DFT results

Sr$_{2}$SnSe$_{4}$ (space group Ama2), bismuth-for-selenium substitution (BiSe) (4-fold site), on 1 of 16 sublattice sites / r2SCAN meta-GGA / energy of substitution 2.83 eV
CoPdNi2 (space group P3m1) / r2SCAN meta-GGA / net magnetization 0.95 μB per atom
GdBiO$_{3}$ (space group Cm) / DFT (PBEsol) / isotropic shear modulus μ (Hill approximation) 24.49 GPa / isotropic Young's modulus in the Voigt–Reuss–Hill (VRH) scheme 64.64 GPa / highest spin moment of any atom 6.838 μB / Poisson's ratio (Voigt–Reuss–Hill average) 0.320
CmPd$_{3}$ (space group Pm-3m) / HSE06 hybrid DFT (remark: doubtful) / near-Fermi-level density of states (DOS, window half-width ≈ 0.4 eV) 0.253 states/eV per atom
ordered Hf$_{1.5}$Ti$_{0.5}$MoC$_{2}$N (space group C2) / r2SCAN+SOC (remark: doubtful: it includes the strain energy of another functional's geometry) / energy of mixing ΔE$_{mix}$ (reference states: Hf$_{2}$MoC$_{2}$N and Ti$_{2}$MoC$_{2}$N, both in space group Imm2) 2.112 meV/atom
Sn2Ge2Si3 (space group P1), neutral Si vacancy (site 5 of 6), 28-atom cell / DFT (PBEsol) (remark: doubtful: a label or description may not fit the structure that was computed) / average outward relaxation of the first-neighbor shell around the defect -0.536 angstrom
TiMo$_{3}$S$_{7}$Se (space group Pm) / r2SCAN+D3(BJ) / near-Fermi-level density of states (DOS, window half-width ≈ 0.4 eV) 0.292 states/eV per atom
ordered In$_{0.75}$Ga$_{0.25}$Te$_{0.5}$Se$_{0.5}$ (space group Pm), neutral interstitial copper ($\mathrm{Cu_{i}}$), vs. pure elements, 32 atoms/cell / HSE06+D3(BJ) (remark: doubtful: it includes the strain energy of another functional's geometry) / E$_{form}$ 1.42 eV
L12 TaIr$_{3}$ (space group Pm-3m), (311) slab, thickness t = 5.9 Å / DFT (PBEsol) / computed E$_{gap}$ 0.00 eV
Sc$_{4}$Zn$_{3}$Si (space group R-3m) / PET-OMat-S (machine-learned potential) / second-order elastic constant C$_{44}$ 30.53 GPa / Poisson's ratio (Voigt–Reuss–Hill average) 0.308 / speed of sound (longitudinal, polycrystalline) 5.225 km s⁻¹ / transverse elastic wave velocity in the polycrystal 2.753 km s⁻¹ / Debye temperature Θ$_{D}$ from the average sound velocity 346.9 K
MgLaCu (space group P-62m), (10-10) slab, thickness t = 19.8 Å / r2SCAN+SOC / workfunction 2.83 eV
SrPd$_{2}$Al (space group R-3m), barium-for-strontium substitution (BaSr), on 1 of 8 sublattice sites / PET-MAD-S 1.6 (machine-learned potential) / energy of substitution 0.14 eV